Calculated properties

SCAN gives Pb2HfTiO6 in P4mm, tetragonal (+2% biaxial strain in (001), no Poisson relaxation) (remark: doubtful) a m_e* of 1.12 m_e. DFT-PBE gives GeZrSi2O8 in I-4m2, tetragonal a m_e* of 0.38 m_e. DFT-PBEsol gives InLiTe in Pnma, orthorhombic a m_e* of 0.24 m_e. DFT-r2SCAN predicts that LiLa2FeO6 in R-3 (+1.2% biaxial strain in the (0001) plane) has a m_e* of 1.55 m_e. DFT-PBE gives Rb4PtPdF12 in R-3m (at 3 GPa) a m_e* of 3.71 m_e. DFT (LDA) predicts that Ge4SSe3 in Pm, monoclinic (+0.5% strain applied along the [001] axis) has a m_e* of 0.24 m_e. DFT-PBEsol predicts that Al4GaN5 in R3m, rhombohedral (+0.8% biaxial strain parallel to (0001)) has a m_e* of 0.38 m_e. DFT-PBE predicts that ZnAl2P2I2 in C2, monoclinic (-2% biaxial strain parallel to (001)) has a m_e* of 0.48 m_e. SCAN gives PtZnO2 in P4/nmm, tetragonal (-1.5% biaxial strain parallel to (001)) (remark: doubtful) a m_e* of 0.27 m_e. DFT-PBEsol gives BaAlBO3F2 in P-62c, hexagonal (-0.75% strain applied along the [0001] axis) a m_e* of 0.45 m_e. As measured, Ag2S (β) has an electron mass of 0.23 m_e. WC gives Ag2S (disilver sulfide) in Pn-3m, cubic a m_e* of 0.34 m_e. PW91 predicts that ScGaAl2N4 in Pm, monoclinic has a m_e* of 0.31 m_e.